First-principles data

We ran r²SCAN+rVV10 on initially clean Ge(100)-p(2×2) with buckled dimers after adsorption of 12.5 I atoms per nm² (in-plane supercell area: 1.28 nm2) (remark: a lower structure may exist; a rebuilt layer, which a real surface needn't reach) and found that its mean Bader charge (added I bonded to 1 Ge) is -0.35 e and its mean I-Ge bond length (added I bonded to 1 Ge) is 2.602 Å.
When RuSi (ruthenium monosilicide) (space group Pm$\bar{3}$m, cubic) (under uniaxial strain perpendicular to (110), in-plane lattice parameters fixed) is calculated with DFT-r2SCAN (remark: past the first instability in r2SCAN), the stiffness of the softest long-wavelength acoustic wave (at 9% tensile strain) is 36.4 GPa, the stiffness of the softest long-wavelength acoustic wave (at 12% tensile strain) is 24.1 GPa and the stiffness of the softest long-wavelength acoustic wave (at 18% tensile strain) is 7.0 GPa.
We ran RPBE//rev-vdW-DF2 on WOF$_{4}$(a) → WOF$_{3}$(a) + F(a) on Si-terminated t-WSi$_{2}$(112) predosed to a coverage of 6.4 Cl atoms/nm² (periodic surface cell of 1.24 square nanometres) (remark: the surface itself rearranges; the layer has a lower arrangement that the search missed; may include a further rebuilding of the surface; the reactant is unbound in this method, so this means little) and found that its activation barrier from the adsorbed reactant is 0.96 eV.
We ran DFT-r2SCAN on Tc on Ge's site in rutile GeO2 (space group P42/mnm) (net spin 1 μB at charge +2 and 2 μB at charge +1) (remark: such energies were too low in their lab check) and found that its vertical emission energy if radiative (electron capture at charge +2) is 1.76 eV and its vertical photoionization energy (hole release from charge +2) is 0.74 eV.
When the elementary step AlCl3* → AlCl2* + Cl* on Al3Ti(110) (Al termination) with CH3CH(CH3)O pre-adsorbed at 3.6 per nm² (surface cell area 1.4 nm²) is calculated with RPBE//rev-vdW-DF2 (remark: the layer rearranges into a higher form than its reference, and a lower one may exist; an adsorbed state may be short-lived; no saddle was found on the path; the reactant is unbound in this method, so this means little; the top lies below the separated reactants or products), the energy of the proposed path's top above the adsorbed reactant is -0.03 eV.
When interstitial Ca at the Lomer edge dislocation in Si (space group Fd-3m) (Burgers vector 1/2⟨110⟩, line along ⟨110⟩, glide plane (001), core structure: 5/7 ring, one defect per 15.4 Å of line) is calculated with DFT-r2SCAN (remark: the crystal between the cell's cores is strongly sheared), the distance from Ca to its nearest atom (in the bulk, charge +2) is 2.58 Å and the Löwdin charge of Ca (in the bulk, charge +2) is 1.78 e.
We ran ωB97M-V//ωB97X-D3(BJ) on the gas-phase dissociation AlCl2(iPr-amd)⁺ → AlCl(iPr-amd) + Cl⁺ (iPr-amd: N,N'-diisopropylacetamidinato) (remark: not checked against measurements) and found that its dissociation energy at 0 K is 10.43 eV.
We ran r²SCAN+rVV10//rev-vdW-DF2 on Al(Me-amd)Cl adsorbed on Al/Cu-terminated θ-CuAl2(101) (Me-amd: N,N'-dimethylacetamidinate) (remark: the same calculation in rev-vdW-DF2 missed its lab check) and found that its formation energy (against Al(s), CH4(g), NH3(g), HCl(g) and H2(g)) is 1.28 eV.
We ran r²SCAN on HSE06 geometries on N on O's site next to Sn on In's site in bixbyite In2O3 (space group Ia-3) (charge +1, spin 1/2, on the In site with 6 O at a mean 2.18 Å, about C1 symmetry, nucleus: O with 4 In at 2.16 to 2.23 Å, 2.81 Å from the atom with the most spin) and found that its quadrupole coupling eQVzz/h of ¹⁷O is 0.82 MHz and its net spin on the atom (in its Voronoi cell) is 0.055 electrons.
When one S atom on free-standing monolayer 1H-WSe$_{2}$ with two Se vacancies, one in each face and as close as they can be (position: landing site) is calculated with r²SCAN+rVV10, the harmonic wavenumber of the guest with the sheet held still (highest mode) is 379 cm-1, the harmonic wavenumber of the guest with the sheet held still (2nd highest mode) is 340 cm-1 and the harmonic wavenumber of the guest with the sheet held still (3rd highest mode) is 329 cm-1.
We ran optB88-vdW//rev-vdW-DF2 on the surface reaction (CH$_{3}$)$_{3}$CNH$_{2}$_ads → (CH$_{3}$)$_{3}$CNH_ads + H_ads on Mo(110) with 5.3 × 10¹⁴ cm⁻² of preadsorbed I (periodic surface cell of 1.12 square nanometres) (remark: the same calculation in rev-vdW-DF2 missed its lab check on clean surfaces' barriers; the layer rearranges into a higher form than its reference, and a lower one may exist) and found that its activation barrier from the adsorbed reactant is 1.03 eV and its energy of the transition state less that on the clean surface, both relative to the gas is 0.89 eV.
We ran harmonic transition-state theory on rev-vdW-DF2 on the reaction Ir(EtCp)(chd)* + O* → Ir(EtCp)* + cyclo[CH(O)CHCH2CH2CHCH]* on Ir(211) precovered with 7.7 O per nm² (1.82 nm² cell, chd: 1,3-cyclohexadiene) (remark: this method missed its lab check on clean surfaces' barriers; an adsorbate's ring lies on the surface, and has nearly left its metal; the barrier may be too high, as the path starts above the reactants' lowest state; the path may rise further; only an estimate, as no saddle converged; may be too fast, as any rise to the separated fragments isn't counted; further bonds break past the saddle) and found that its log10 of the forward rate constant in s⁻¹ (200 °C, per site at unit coverages) is -16.9, its log10 of the forward rate constant in s⁻¹ (300 °C, per site at unit coverages) is -11.1 and its log10 of the forward rate constant in s⁻¹ (400 °C, per site at unit coverages) is -7.0.
When Ge on Si's site next to interstitial Na in α-quartz SiO2 (space group P3221) (charge 0, spin 1/2, about C1 symmetry, nucleus: Si with 4 O at 1.60 to 1.63 Å, 3.06 Å from the atom with the most spin) is calculated with r²SCAN on HSE06 geometries (remark: this charge is never the stable one; the isotropic part lacks core polarization), the isotropic ²⁹Si hyperfine coupling a is 7.37 MHz and the axial ²⁹Si hyperfine coupling b (A∥ = a + 2b) is -0.71 MHz.
We ran G0W0@ωB97X-D3(BJ)//ωB97X-D3(BJ) on gaseous NbF4(NHtBu) (name: (tert-butylamido)tetrafluoroniobium) (remark: not checked against measurements) and found that its binding energy of occupied level 13 (counted from the highest, with levels of like energy grouped) is 15.5 eV, its binding energy of occupied level 14 (counted from the highest, with levels of like energy grouped) is 15.7 eV, its binding energy of occupied level 15 (counted from the highest, with levels of like energy grouped) is 15.9 eV, its binding energy of occupied level 16 (counted from the highest, with levels of like energy grouped) is 16.2 eV, its binding energy of occupied level 17 (counted from the highest, with levels of like energy grouped) is 16.3 eV and its binding energy of occupied level 18 (counted from the highest, with levels of like energy grouped) is 16.6 eV.
When sigma-5 (210)[001] symmetric tilt grain boundary in fcc Cu with Cr impurity (solute coverage of one atom per 0.86 nm²) is calculated with DFT-PBEsol (remark: only its sign in r2SCAN was checked against measurements), the Rice-Wang change in the work of separation per solute atom (negative if embrittling) (solute at its most stable site on either fracture surface) is 0.30 eV.
When an O atom (bonded to 4 Zn at 1.87 to 2.08 Å) in a-Ga-Zn-O (cation ratio Ga:Zn = 1:5) (sample 4, generated by quenching, no defect introduced) is calculated with DFT-r2SCAN (remark: such values missed their lab check; a learned potential made the glass; the sign means little, as η is near 1), the quadrupole coupling C_Q of ¹⁷O is -2.28 MHz and the field-gradient asymmetry η is 0.90.
We ran DFT-r2SCAN on a Ga atom (bonded to 5 O; 3.87 Å from the defect) at interstitial H (charge +1; as a hydroxyl; nearest metals Ga at 2.4 Å, Ga at 2.5 Å, Ga at 2.9 Å, In at 3.0 Å and Ga at 3.1 Å) in a-In-Ga-O (cation ratio In:Ga = 1:5) (remark: such values missed their lab check; a learned potential made the glass; includes a lasting rearrangement of the glass) and found that its quadrupole coupling C_Q of ⁷¹Ga is 10.0 MHz and its field-gradient asymmetry η is 0.85.
When a substitutional N impurity at the C site next to a substitutional S impurity at the C site (NC–SC) in 4H-carborundum (space group P6$_{3}$mc, hexagonal) (minimum-energy configuration at every charge state) is calculated with DFT-HSE06 (remark: not checked against measurements), the relaxation volume (charge +1, Fermi level at the valence band top) is 9.0 Å³, the relaxation volume (charge +1, Fermi level at the conduction band bottom) is 9.3 Å³, the slope of the formation energy with tensile biaxial strain in the (001) plane (charge +1, Fermi level at the valence band top) is -343 meV/%, the slope of the formation energy with tensile strain under uniaxial stress along [100] (charge +1, Fermi level at the valence band top, minimum over orientations) is -162 meV/% and the slope of the formation energy with tensile strain under uniaxial stress along [100] (charge +1, Fermi level at the valence band top, maximum over orientations) is -83 meV/%.
We ran optB88-vdW//rev-vdW-DF2 on the reaction CH3N(CH3)CH2CHNCH2* → CH3N(CH3)CH2CHNCH* + H* on Al-terminated NiAl(100) (remark: not checked against measurements) and found that its reaction energy (each species adsorbed separately) is -0.15 eV.
We ran DFT-HSE06 on a substitutional Sr impurity at the La site next to a substitutional Y impurity at the La site (SrLa–YLa) in hexagonal lanthanum sesquioxide (space group P$\bar{3}$m1, trigonal) (charge 0, spin 1/2, about C1 symmetry, nucleus: La with 7 O at 2.37 to 2.76 Å, 4.42 Å from the atom with the most spin) (remark: a lower, rearranged state exists; the isotropic part lacks core polarization) and found that its principal ¹³⁹La hyperfine value (smallest in size) is 1.38 MHz, its principal ¹³⁹La hyperfine value (middle in size) is 1.68 MHz and its principal ¹³⁹La hyperfine value (largest in size) is 20.0 MHz.
When a substitutional Ru impurity at the Al site (RuAl) in AlN (aluminium nitride) (charge 0, spin 1/2, about C1 symmetry, nucleus: Al with 4 N at 1.86 to 1.89 Å, 3.21 Å from the atom with the most spin) is calculated with PBEsol on HSE06 geometries, the quadrupole coupling eQVzz/h of ²⁷Al is -2.09 MHz and the net spin on the atom (in its Voronoi cell) is 0.018 electrons.
We ran HSE06+rVV10 on r²SCAN+rVV10 geometries on single Fe atom on unsupported 1H-phase MoSe$_{2}$ monolayer with a pore left by removing one Mo and its full shell of six Se (remark: the same calculation in r2SCAN+rVV10 missed its lab check; the empty opening is metastable; a lower state that displaces an atom of the sheet isn't counted) and found that its binding energy (at its deepest site, against the free atom, positive if bound) is 4.36 eV and its energy relative to an adatom on the pristine sheet (at its deepest site) is -3.63 eV.
When a C atom (bonded to 2 O, and to O of the surface) of intact adsorbed CO2 on OH-terminated m-HfO$_{2}$(001) (7.6 bridging OH nm⁻²) (at a coverage of 0.95/nm²) is calculated with HSE06 ΔSCF on r²SCAN+rVV10 geometries (remark: not checked against measurements; a bond of the surface opens), the core-level C 1s binding-energy shift (relative to C bonded to 2 O in gaseous CO2) is -3.37 eV.
We ran ωB97M-V without VV10//ωB97X-D3(BJ) on gaseous MgH(NiPr2) (name: (diisopropylamido)hydridomagnesium) (remark: not checked against measurements) and found that its mean static electronic polarizability is 16.9 Å³.
We ran harmonic transition-state theory on r²SCAN+rVV10//rev-vdW-DF2 on the reaction CHCF2* → CCF2* + H* on Rh(100) (remark: the same calculation in rev-vdW-DF2 missed its lab check on barriers) and found that its log10 of the forward rate constant in s⁻¹ (200 °C) is 10.9, its log10 of the forward rate constant in s⁻¹ (300 °C) is 11.4, its log10 of the forward rate constant in s⁻¹ (400 °C) is 11.7 and its log10 of the backward rate constant in s⁻¹ (300 °C, per site at unit coverages) is 5.4.
When Al on Si's site next to F on O's site in Si2N2O (space group Cmc21) (in its lowest form at each charge) is calculated with DFT-HSE06 (remark: not checked against measurements), the change in formation energy at a hydrostatic volume change of -1.5% (charge 0) is 84 meV, the change in formation energy at a hydrostatic volume change of +1.5% (charge 0) is -95 meV, the change in formation energy at -2% biaxial strain in the (001) plane (charge 0) is 107 meV, the change in formation energy at +2% biaxial strain in the (001) plane (charge 0) is -206 meV, the change in formation energy at -1% strain under uniaxial stress along [100] (charge 0) is -2 meV and the change in formation energy at +1% strain under uniaxial stress along [100] (charge 0) is -6 meV.
When an In atom (bonded to 5 O at 2.02 to 2.24 Å) in a-In-Ga-O (cation ratio In:Ga = 3:1) (sample 6, generated by quenching, no defect introduced) is calculated with DFT-r2SCAN (remark: such values missed their lab check, which had only other elements; a learned potential made the glass), the quadrupole coupling C_Q of ¹¹⁵In is 307 MHz and the field-gradient asymmetry η is 0.60.
When Mo(CO)4 adsorbed on Mo/Si-terminated tetragonal MoSi2(110) is calculated with optB88-vdW//rev-vdW-DF2 (remark: the same calculation in rev-vdW-DF2 missed its lab check; a ligand is bound by another atom than usual), the formation energy (against Mo(s), CH4(g), H2O(g) and H2(g)) is 4.67 eV.
We ran DFT-r2SCAN on an extra Be atom in fluorosilicate glass (SiOF) with 7% F (Fermi level at mid-gap) (remark: not checked against measurements; the glass is a bond-switching model; no lower charge was tried) and found that its most stable charge state is 0.00 e.
We ran RPBE on r²SCAN geometries on vacancy-mediated migration of Zr in HfC (hafnium(IV) carbide) (space group Fm$\bar{3}$m, cubic) (on the Hf sublattice, in a pair with one Hf vacancy) (remark: the same calculation in r2SCAN missed its lab check; a lower path may be missing) and found that its activation energy of diffusion at a fixed vacancy concentration is 4.67 eV.
When the reaction N2H4 → NH2* + NH2* (dissociative adsorption) on bare Re(0001) (1.05 nm² cell) is calculated with rev-vdW-DF2//r²SCAN+rVV10 (remark: r2SCAN+rVV10 missed its lab check on barriers), the activation barrier (from the adsorbed state) is 0.30 eV, the transition-state energy (relative to the separated reactants) is -1.24 eV and the reverse barrier is 2.20 eV.
When SiH3Cl adsorbed on Si-terminated IrSi(011) (axes b < a < c) precovered with 4.4 PF3 per nm² (periodic surface cell of 1.57 square nanometres) is calculated with optB88-vdW//rev-vdW-DF2 (remark: the same calculation in rev-vdW-DF2 missed its lab check on clean surfaces), the adsorption energy (negative if bound) is -0.40 eV.